Formula  System  Method  Remark  Result
gaseous GeH4  -  ωB97X-D3(BJ)  -  dipole moment 0.00 D
gaseous Sb4O6 (SMILES [O]1[Sb]2[O][Sb]3[O][Sb]1[O][Sb]([O]2)[O]3)  from the crystal with space group Fd-3m, 2 formula units per primitive cell  rev-vdW-DF2  -  dipole moment 0.03 D; lowest normal-mode frequency (harmonic) 118 cm⁻¹; mean Sb-O bond length 1.982 Å
gaseous SeCl2  name: selenium dichloride  ωB97M-V without VV10//ωB97X-D3(BJ)  -  dipole moment 1.15 D
gaseous ZnMe(NC4H8)  NC4H8: pyrrolidino  PBE0-D3(BJ)  -  dipole moment 0.33 D; energy of the highest occupied molecular orbital -5.59 eV; calculated frontier orbital energy gap 5.20 eV; ZPE 404.3 kJ mol⁻¹; standard-state entropy at 298 K 400 J/(mol K); harmonic wavenumber of the most intense infrared absorption 2928 cm⁻¹
gaseous SiMe2(OH)2  -  PBE0-D3(BJ)  -  dipole moment 0.26 D; energy of the highest occupied molecular orbital -8.27 eV; calculated frontier orbital energy gap 7.91 eV; ZPE 269.3 kJ mol⁻¹; standard-state entropy at 298 K 358 J/(mol K); harmonic wavenumber of the most intense infrared absorption 901 cm⁻¹
gaseous Ru(C2Me2)(CO)4  name: (2-butyne)tetracarbonylruthenium  ωB97M-V without VV10//ωB97X-D3(BJ)  -  dipole moment 1.86 D
gaseous Sn(CH2tBu)Cl3  name: trichloro(neopentyl)tin  ωB97M-V without VV10//ωB97X-D3(BJ)  -  dipole moment 4.20 D
gaseous Zn(OAc)2  -  PBE0-D3(BJ)  -  dipole moment 0.13 D; energy of the highest occupied molecular orbital -8.35 eV; calculated frontier orbital energy gap 7.80 eV; ZPE 269.8 kJ mol⁻¹; standard-state entropy at 298 K 438 J/(mol K); harmonic wavenumber of the most intense infrared absorption 1587 cm⁻¹
gaseous cyclo[C(CHCH2)CHCHCHCHCH]  -  PBE0-D3(BJ)  -  electric dipole moment 0.19 D; HOMO level -6.61 eV; calculated HOMO-LUMO gap (E_LUMO − E_HOMO) 5.45 eV; zero-point energy 351.4 kJ mol⁻¹; Sm° (T = 298 K) 340 J/(mol K)
an isolated pair of neutral Fe and Rh atoms  lowest electronic state found, positive if the Rh end is positive  scalar-relativistic r²SCAN  -  electric dipole moment at an internuclear distance of 0.6 Å -0.37 D; electric dipole moment at an internuclear distance of 0.7 Å -0.14 D; electric dipole moment at an internuclear distance of 0.8 Å -0.20 D; electric dipole moment at an internuclear distance of 0.9 Å -0.15 D; electric dipole moment at an internuclear distance of 1 Å -0.54 D; electric dipole moment at an internuclear distance of 1.1 Å -0.25 D
gaseous RuOCl3  name: trichlorooxoruthenium  ωB97M-V without VV10//ωB97X-D3(BJ)  -  dipole moment 1.05 D
gaseous NiH  name: nickel monohydride  ωB97M-V without VV10//ωB97X-D3(BJ)  -  dipole moment 2.69 D
gaseous Zr(O)H  name: hydridooxozirconium  ωB97M-V without VV10//ωB97X-D3(BJ)  -  dipole moment 5.04 D
an isolated pair of neutral B and Si atoms  lowest electronic state found, positive if the Si end is positive  scalar-relativistic r²SCAN  -  electric dipole moment at an internuclear distance of 0.7 Å 1.61 D; electric dipole moment at an internuclear distance of 0.8 Å 1.63 D; electric dipole moment at an internuclear distance of 0.9 Å 1.61 D; electric dipole moment at an internuclear distance of 1 Å 1.48 D; electric dipole moment at an internuclear distance of 1.1 Å 1.24 D; electric dipole moment at an internuclear distance of 1.2 Å 0.23 D
gaseous SbCl2(OtBu)  -  PBE0-D3(BJ)  -  dipole moment 2.04 D; energy of the highest occupied molecular orbital -8.17 eV; calculated frontier orbital energy gap 6.73 eV; ZPE 336.3 kJ mol⁻¹; standard-state entropy at 298 K 449 J/(mol K); harmonic wavenumber of the most intense infrared absorption 972 cm⁻¹
gaseous Ru(NH2NH)Cp  -  ωB97X-D3(BJ)  -  dipole moment 2.78 D
an isolated pair of neutral Al and Cl atoms  lowest electronic state found, positive if the Cl end is positive  scalar-relativistic r²SCAN  -  electric dipole moment at an internuclear distance of 0.125 Å 2.24 D; electric dipole moment at an internuclear distance of 0.15 Å 2.31 D; electric dipole moment at an internuclear distance of 0.2 Å 2.54 D; electric dipole moment at an internuclear distance of 0.25 Å 2.71 D; electric dipole moment at an internuclear distance of 0.3 Å 2.46 D; electric dipole moment at an internuclear distance of 0.35 Å -1.49 D
pair of neutral Mg and W atoms in vacuum  for the lowest state found, signed by the polarity of the tungsten end  scalar-relativistic r²SCAN  -  electric dipole moment at an internuclear distance of 0.6 Å 1.52 D; electric dipole moment at an internuclear distance of 0.7 Å 2.15 D; electric dipole moment at an internuclear distance of 0.8 Å 2.26 D; electric dipole moment at an internuclear distance of 0.9 Å 0.90 D; electric dipole moment at an internuclear distance of 1 Å -0.32 D; electric dipole moment at an internuclear distance of 1.1 Å -0.23 D
gaseous ZrC14H28O5, the monomer of Zr2(acac)2(OiPr)6  from the crystal with space group P-1, 1 formula unit per primitive cell  rev-vdW-DF2  -  dipole moment 2.57 D; lowest normal-mode frequency (harmonic) 10 cm⁻¹
pair of neutral Nb and Bi atoms in vacuum  for the lowest state found, signed by the polarity of the bismuth end  scalar-relativistic r²SCAN  -  electric dipole moment at an internuclear distance of 0.9 Å -4.32 D; electric dipole moment at an internuclear distance of 1 Å -4.51 D; electric dipole moment at an internuclear distance of 1.1 Å -4.54 D; electric dipole moment at an internuclear distance of 1.2 Å -4.15 D; electric dipole moment at an internuclear distance of 1.3 Å -0.62 D; electric dipole moment at an internuclear distance of 1.4 Å -0.78 D
gaseous SiH3SiF3  -  ωB97X-D3(BJ)  -  dipole moment 2.11 D
gaseous AlCl(OEt)  name: chloro(ethoxo)aluminium  ωB97M-V without VV10//ωB97X-D3(BJ)  -  dipole moment 1.02 D
pair of neutral H and Ir atoms in vacuum  for the lowest state found, signed by the polarity of the iridium end  scalar-relativistic r²SCAN  -  electric dipole moment at an internuclear distance of 0.3 Å 0.07 D; electric dipole moment at an internuclear distance of 0.35 Å 0.12 D; electric dipole moment at an internuclear distance of 0.4 Å 0.15 D; electric dipole moment at an internuclear distance of 0.45 Å 0.17 D; electric dipole moment at an internuclear distance of 0.5 Å 0.19 D; electric dipole moment at an internuclear distance of 0.6 Å 0.44 D
gaseous [GaMe2(OAc)]2  -  PBE0-D3(BJ)  -  dipole moment 0.01 D; energy of the highest occupied molecular orbital -7.43 eV; calculated frontier orbital energy gap 6.98 eV; ZPE 653.2 kJ mol⁻¹; standard-state entropy at 298 K 654 J/(mol K); harmonic wavenumber of the most intense infrared absorption 1663 cm⁻¹
pair of neutral Ba and Hg atoms in vacuum  for the lowest state found, signed by the polarity of the mercury end  scalar-relativistic r²SCAN  -  electric dipole moment at an internuclear distance of 2.6 Å -1.65 D; electric dipole moment at an internuclear distance of 2.8 Å -1.80 D; electric dipole moment at an internuclear distance of 3 Å -1.99 D; electric dipole moment at an internuclear distance of 3.25 Å 0.30 D; electric dipole moment at an internuclear distance of 3.5 Å 0.04 D
gaseous RuH(NHSi(NH2)3)(chd)(CO)2  chd: 1,3-cyclohexadiene  ωB97X-D3(BJ)  a species has a lower, rearranged form  dipole moment 2.94 D
pair of neutral N and Co atoms in vacuum  for the lowest state found, signed by the polarity of the cobalt end  scalar-relativistic r²SCAN  -  electric dipole moment at an internuclear distance of 0.9 Å -1.47 D; electric dipole moment at an internuclear distance of 1 Å -0.78 D; electric dipole moment at an internuclear distance of 1.1 Å 0.04 D; electric dipole moment at an internuclear distance of 1.2 Å 0.89 D; electric dipole moment at an internuclear distance of 1.3 Å 1.69 D; electric dipole moment at an internuclear distance of 1.4 Å 2.78 D
gaseous SiI(CH3)2(N(CH3)2)  -  ωB97X-D3(BJ)  -  dipole moment 2.62 D
gaseous InH(OMe)2  name: hydridodimethoxoindium  ωB97M-V without VV10//ωB97X-D3(BJ)  -  dipole moment 1.90 D
gaseous Ni(acac)2  acac: acetylacetonato  PBE0-D3(BJ)  a ground state's spin is unsure  dipole moment 0.00 D; energy of the highest occupied molecular orbital -6.22 eV; calculated frontier orbital energy gap 5.15 eV; ZPE 597.7 kJ mol⁻¹; standard-state entropy at 298 K 535 J/(mol K); harmonic wavenumber of the most intense infrared absorption 1645 cm⁻¹
gaseous InMe2(tBu)  name: (tert-butyl)dimethylindium  ωB97M-V without VV10//ωB97X-D3(BJ)  -  dipole moment 0.13 D
gaseous IrH(acac)Cl(CO)  acac: acetylacetonate  ωB97X-D3(BJ)  -  dipole moment 6.47 D